Calculated properties

* amorphous InGaZnO4, Ga atom (bonded to 4 O; 3.91 Å from the defect) at an O vacancy holding one H (charge -1; as H on metal; the missing O was bonded to 1 In, 2 Ga and 1 Zn; nearest metals Ga at 2.0 Å, Zn at 2.0 Å, Ga at 2.2 Å, In at 2.4 Å and Zn at 3.3 Å): r2SCAN (remark: such values missed their lab check; a learned potential made the glass; it may ionize in a larger cell; metals trap two of the electrons, and in HSE06 such forms are almost never as stable as charge +1) ⁷¹Ga NMR quadrupolar coupling parameter C_Q 19.2 MHz, asymmetry parameter η of the electric field gradient tensor 0.68